Calculated properties

| Compound | Space group | System | Theory | Remark | E_f [eV] |
|---|---|---|---|---|---|
| MgRuCoSi | F4̄3m, No. 216 | neutral Ru_Co, 32-atom cell, from the pure elements | r2SCAN+rVV10 | - | 0.0 |
| TiCoNi₂Al₄ | P4/mmm, No. 123 | neutral Hᵢ, 32-atom cell, from the pure elements | HSE06 | doubtful: it includes the strain energy of another functional's geometry | 0.1 |
| Mg₅Al₉ | R3̄m, No. 166 | neutral V_Al (site 3 of 3), 56-atom cell, Mg-rich | PET-OMat-S (machine-learned potential) | - | 0.5 |
| alpha-cesium tetraiodocadmate | P2₁/m, No. 11 | neutral V_I (3-fold site), 28-atom cell, from the pure elements | HSE06 | doubtful: it includes the strain energy of another functional's geometry | 2.6 |
| ZrCu₅ | P6/mmm, No. 191 | neutral V_Cu (8-fold site), 36-atom cell, Cu-rich | TM | doubtful: it includes the strain energy of another functional's geometry | 1.2 |
| GaAlSeS | P3̄m1, No. 164 | neutral Ga_Al, 32-atom cell, from the pure elements | LDA | - | 0.3 |
| BaCuAsS₄ | I4̄, No. 82 | neutral As_Cu, 28-atom cell, from the pure elements | SCAN+rVV10 | doubtful: it includes the strain energy of another functional's geometry | 0.8 |
| In₂GaAl₃Sb₆ | Pmm2, No. 25 | neutral V_Al (site 2 of 2), 48-atom cell, from the pure elements | r2SCAN+rVV10 | doubtful | 2.6 |
| CoTi2Si2 | P4/mbm | neutral Co-on-Si antisite, 30-atom cell, from the pure elements | HSE06 | doubtful: it includes the strain energy of another functional's geometry | 2.8 |
| Al₇As₄Sb₃ | Imm2, No. 44 | neutral V_Al (site 1 of 4), 28-atom cell, from the pure elements | SOGGA | - | 3.0 |
| YSc₂GaN₄ | Pm, No. 6 | neutral Y_Ga, 32-atom cell, from the pure elements | r2SCAN | - | -2.8 |
| Pd₂P | P31m, No. 157 | neutral V_Pd (4-fold site), 27-atom cell, P-rich | r2SCAN | - | 0.1 |
| Cs₂MgPb | Cmcm, No. 63 | neutral V_Cs, 32-atom cell, from the pure elements | r2SCAN+rVV10 | - | 1.4 |
| In₆N₄PAs | P3m1, No. 156 | neutral As_In (site 5 of 6), 36-atom cell, from the pure elements | PET-OMat-S+D3(BJ) (machine-learned potential) | - | 1.9 |
| YRuGa₅ | P4/mmm, No. 123 | neutral Ru_Y, 28-atom cell, from the pure elements | MACE-MPA-0 (machine-learned potential) | - | 3.6 |
| Hf₃ZrSb₂As₂ | P3m1, No. 156 | neutral Asᵢ, 32-atom cell, from the pure elements | HSE06 | doubtful: it includes the strain energy of another functional's geometry | 3.1 |
| SrCaPt | F4̄3m, No. 216 | neutral Ca_Sr, 48-atom cell, from the pure elements | r2SCAN | - | -0.2 |
| Ba₂Pd₃AuSn₄ | P4̄m2, No. 115 | neutral Au_Pd (4-fold site), 30-atom cell, from the pure elements | r2SCAN | - | 0.2 |
| ordered Hf₀.₇₅Zr₀.₂₅P | P3m1, No. 156 | neutral V_Zr, 32-atom cell, from the pure elements | MS-B86bl | doubtful: it includes the strain energy of another functional's geometry | 3.9 |
| RuIr₅ | Cmmm, No. 65 | neutral V_Ru, 36-atom cell, Ru-rich | SevenNet-0 (machine-learned potential) | - | 1.5 |
| GaAl6P4As3 | R3m | neutral Al vacancy (site 3 of 6), 42-atom cell, from the pure elements | HSE06 | doubtful: it includes the strain energy of another functional's geometry | 5.7 |
| MgCu3Zn9 | P-1 | neutral Zn vacancy (14-fold site), 26-atom cell, from the pure elements | MACE-MPA-0 (machine-learned potential) | - | 0.7 |
| YAu₂GaAl | P4/nmm, No. 129 | neutral V_Ga, 30-atom cell, from the pure elements | r2SCAN+SOC | doubtful: it includes the strain energy of another functional's geometry | 1.6 |
| LaIrRhSb₂ | P4/nmm, No. 129 | neutral Sb_Rh, 30-atom cell, from the pure elements | HSE06 | doubtful: it includes the strain energy of another functional's geometry | 1.5 |
| Co₂NiCuAl₄ | P4/mmm, No. 123 | neutral Ni_Cu, 32-atom cell, from the pure elements | PBEsol | - | -0.9 |
| MnCr2WO8 | Cmmm | neutral O vacancy (next to 2 Cr and 1 Mn), 24-atom cell, from the pure elements | PBEsol | not the ground state | 4.0 |
| shandite-type Co₃Sn₂Se₂ | - | neutral V_Se, 28-atom cell, from the pure elements | PBEsol | - | 2.2 |
| Ta₂NbWSi₈ | P2/m, No. 10 | neutral Nb_Ta (site 1 of 2), 24-atom cell, from the pure elements | MACE-MPA-0 (machine-learned potential) | - | -0.2 |
| BaGaAlS₄ | P4/nbm, No. 125 | neutral Gaᵢ, 28-atom cell, from the pure elements | LDA | - | 1.8 |
| SrTe₂ | Pnma, No. 62 | neutral V_Sr, 24-atom cell, Sr-rich | r2SCAN | - | 5.2 |
| CdZn2S2Se | R3m | neutral Se vacancy, 24-atom cell, from the pure elements | optB88-vdW | doubtful: it includes the strain energy of another functional's geometry | 1.3 |
| Rb₄MnBr₆ | R3̄c, No. 167 | neutral Oᵢ, 44-atom cell, from the pure elements | r2SCAN+rVV10 | doubtful: it includes the strain energy of another functional's geometry | 0.5 |